{"formula": "a single Cu adatom on Mo(110), with half a layer of O in threefold hollows (2×1)", "xc": "rev-vdW-DF2", "remark": "the same calculation in r2SCAN+rVV10 missed its lab check on metal adatoms", "adsorption energy from the free atom (negative if bound) [eV]": -2.712}
{"formula": "single O atom adsorbed on Pt(111)", "xc": "PBEsol", "remark": "not checked against measurements", "adsorption energy from the free atom (negative if bound) [eV]": -4.710}
{"formula": "single Cu atom adsorbed on Al(100)", "xc": "RPBE", "remark": "the same calculation in r2SCAN+rVV10 missed its lab check on metal adatoms", "adsorption energy from the free atom (negative if bound) [eV]": -3.135}
{"formula": "single Cu adatom on Cu(100) with 1/4 ML of adsorbed S", "xc": "PBEsol", "remark": "the same calculation in r2SCAN+rVV10 missed its lab check on metal adatoms; the added element's arrangement is assumed", "adsorption energy from the free atom (negative if bound) [eV]": -3.442}